Crystal; Space group; Method; Result
Si₂TaY; Pmc2₁; RPBE; N(E) within ~0.2 eV of EF 0.268 states/eV per atom
PbSbAsO6; P312; MACE-MPA-0 (machine-learned potential); "Voigt–Reuss–Hill shear modulus 47.20 GPa; Hill-averaged Young's modulus 122.2 GPa; highest phonon frequency at q = 0 for the cell used in the calculation 656.2 1/cm; enthalpy of mixing ΔH_mix from the P3̄1m end members PbSb₂O₆ and PbAs₂O₆ 13.12 meV atom⁻¹; νH 0.294; longitudinal sound velocity vl (polycrystalline) 5.007 km/s"